Task: estimate the mBEEF result for Mn2IrIn (F-43m) (remark: not the ground state).
Answer: DOS within ~0.2 eV of EF 0.323 states/eV per atom, average Fermi velocity 5.726 10⁵ m/s, spin polarization near EF 30.27 % and maximum atom-resolved spin moment 4.027 μB

Task: estimate the OFR2 result for BaGaGe (P-6m2).
Answer: DOS within ~0.2 eV of EF 0.449 states/eV per atom and average Fermi velocity 5.498 10⁵ m/s

Task: estimate the BEEF-vdW result for Ag2HfP2 (P-3m1).
Answer: DOS within ~0.2 eV of EF 0.079 states/eV per atom

Task: estimate the HSE result for In2GaN2As (P3m1).
Answer: DOS within ~0.2 eV of EF 0.064 states/eV per atom, GH 44.90 GPa, polycrystalline Young's modulus (Hill) 118.4 GPa, C11 182.7 GPa, C12 81.15 GPa and C13 62.20 GPa